Simulation summary

- C vacancy near the interface of SiO2 on 4H-SiC(11-20), 4H-SiC side of interface 2, depth 3.8 Å, site with 4 Si neighbors: HISS (remark: one site in one model; a metastable level in HSE06; includes a wider rearrangement of the stack; the carrier is trapped on other atoms nearby; the same calculation in HSE06 missed its lab check) transition level above valence band of 4H-SiC (-1/-2) 3.02 eV